We ran r2SCAN+SOC on the (110) surface plane of MgCa2Ba in P4/mmm (t_film = 8.3 Å) and found that its surface formation energy is 0.43 J m⁻².
When the (10-10) surface of MgZrAl in P-62m (6.8 Å film) is calculated with r2SCAN+rVV10 (remark: doubtful: it includes the strain energy of another functional's geometry), the surface formation energy is 1.75 J m⁻².
We ran HSE06 on the (10-10) surface plane of cesium dibromoiodide (CsIBr2) in R-3m (t_film = 11.1 Å) and found that its calculated min. direct gap is 3.002 eV.
We ran PBEsol on the (010) surface plane of Sr4SbBr5 in C2/m (t_film = 4.6 Å) and found that its VBM depth below vacuum is 4.21 eV.
When V_Se^0 (next to 3 Li, 2 Mn and 1 Sc) in MnScLi2Se4 in P2/m (periodic cell with 32 atoms) is calculated with PBEsol+DMFT, the largest long-lived d-shell local moment in the paramagnetic state is 4.441 μ_B and the largest instantaneous d-shell magnetic moment is 4.488 μ_B.
We ran SevenNet-0 (machine-learned potential) on the (11-20) surface plane of CoVSi in R-3m (t_film = 5.6 Å) and found that its surface formation energy is 1.96 J m⁻².
When the (100) surface plane of Al5Ni3Ru2 in Cmmm (t_film = 8.1 Å) is calculated with HSE06 (remark: doubtful: it includes the strain energy of another functional's geometry), the surface formation energy is 2.19 J m⁻².
When In_Ni^0 (site 3 of 3) in InZn4Ni5 in P4/mmm (supercell size: 40 atoms, reference: pure elements) is calculated with PET-OMat-S (machine-learned potential), the energy of formation is 1.39 eV.
When the (101) surface of Ag2In in I41/amd (8.2 Å film) is calculated with HSE06, the calculated band gap E_g is 0.00 eV.
When Sn_Mn in MnCaF5 in C2/c (sublattice concentration 1/4) is calculated with HSE06 (remark: not the ground state), the calculated highest occupied to lowest unoccupied eigenvalue gap is 0.000 eV, the net spin magnetization integrated over the cell is 13 μ_B and the largest single-site spin moment (m_max) is 3.906 μ_B.
We ran r²SCAN on AlCuIrTi in F-43m and found that its near-Fermi-level density of states (DOS, window half-width ≈ 0.4 eV) is 0.625 states/eV per atom.
When a neutral Sn-on-In antisite in InNiSn in F-43m (24-atom cell, from the pure elements) is calculated with rMS-RPBEl, the energy of formation is -0.06 eV.
When Cu2Bi6SiGeSe14 in P3 is calculated with r²SCAN, the formation enthalpy is -0.36 eV per atom.
When the (010) surface plane of Ti3Se in Cmcm (t_film = 9.4 Å) is calculated with HSE06, the near-Fermi-level density of states (DOS, window half-width ≈ 0.2 eV) is 0.692 states/eV per atom.
When V_W^0 (site 1 of 8) in ordered W0.6875Mo0.3125 in Pm (in the tungsten-rich limit, using a cell of 32 atoms) is calculated with r²SCAN (remark: doubtful), the energy of formation is 3.59 eV.
When ZrTiGe in Ima2 is calculated with AM05 (remark: doubtful: it includes the strain energy of another functional's geometry), the alloy formation enthalpy from the I4/mcm parent compounds Zr2Ge and Ti2Ge is 39.82 meV per atom.